Computed values

Within r2SCAN, C on O's site with added F near the interface of amorphous SiO2 on amorphous InGaZnO4 (1.7 Å into the amorphous InGaZnO4 from interface 1) (remark: one site in one model; one charge is only metastable; the glass itself may hold the carrier; the passivant doesn't stay bonded at the defect; includes a wider rearrangement of the stack; the same calculation in HSE06 missed its lab check) is found to have a transition level above valence band of amorphous InGaZnO4 (+1/0) of 1.72 eV and a transition level above valence band of amorphous InGaZnO4 (0/-1) of 1.77 eV.

defect complex of C_O and H near the interface of amorphous Al₂O₃ on amorphous InGaZnO₄ (1.2 Å into the a-InGaZnO₄ from interface 1) was studied in HISS (remark: one site in one model; a metastable level in HSE06; includes a wider rearrangement of the stack; the same calculation in HSE06 missed its lab check), where its transition level above valence band of amorphous InGaZnO4 (+4/+3) equals 2.39 eV.